La2SiO4Se (Pbcm): calculated and measured properties

Density. Measurements give 5.813 g/cm³ (orthorhombic, single crystal, 111 K, calculated from X-ray cell). Calculations give 5.77 g/cm³ with HSE06 hybrid DFT, 5.81 g/cm³ with r2SCAN+rVV10 and 5.74 g/cm³ with r2SCAN meta-GGA.